Ir4Ga (space group I4/mmm); DFT (PBEsol); modulus of rigidity (G) 141 GPa; Young's modulus (Y) 368 GPa
NaBeN (space group P4/nmm), neutral N vacancy; DFT (r2SCAN); net magnetic moment of the vacancy supercell relative to the pristine supercell 1 μB